With B3LYP, we obtain for Fe₂BP₃O₁₂ (space group No. 176) a calculated band gap of 4.05 eV.